crystal, system, theory, remark, result
"SiH3Cl on the Si-terminated TiSi2(111) slab (Strukturbericht C54, initial Br adatom density 8.8 per nm²)", 1.36 nm² cell, rev-vdW-DF2, the surface itself rearranges; the layer rearranges into a lower form than its reference; the search may have missed a lower arrangement of the layer; may include a further rebuilding of the surface; the layer is metastable, r(Si–H) within the adsorbate 1.49 angstrom; r(Si–Cl) within the adsorbate 2.08 angstrom
SiH4 on Ru/Si-terminated CsCl-type RuSi(110) precovered with 14.4 F atoms per square nanometre, 0.97 nm² cell, rev-vdW-DF2, "the surface itself rearranges; an adsorbed state may be short-lived; only a state on top of the layer, and a chemisorbed one may have been missed; it may split as it lands; the layer has a lower arrangement that the search missed; may include a further rebuilding of the surface; the layer is metastable", r(Si–H) within the adsorbate 1.49 angstrom